compound  space group  case  functional  remark  result
CsLiZnSe₂  I-4m2  -  DFT (r2SCAN)  -  static relative permittivity 9.4
LiTlBr₂  Cmcm  -  DFT (PBEsol)  without LO-TO splitting  ω_max(Γ) 343 cm-1
Ge₂N₂O  I4/mmm  -  PET-OMAD-S (machine-learned potential)  -  lowest zone-center optical phonon frequency (negative if imaginary) 119.3 cm-1
InAlP₂  P-4m2  +1.5% biaxial strain in the (110) plane  BEEF-vdW  -  cell volume per atom 23.9 Å^3/atom
Ga5AlP2As4  R3  +2.4% uniaxial strain along [1-100]  DFT (r2SCAN)  -  lowest zone-center optical phonon frequency (negative if imaginary) 67.95 cm-1
ScNb₂Al₄  I4/mmm  on the lattice of ScW2Al4  hybrid DFT (HSE06)  -  calculated E_gap 0.00 eV
Hf₂MoAu  Fm-3m  -  MS2  -  cell volume per atom 18.2 Å^3/atom
HfZrO₄  Cmmm  -  DFT (PBEsol)  -  cell volume per atom 12.5 Å^3/atom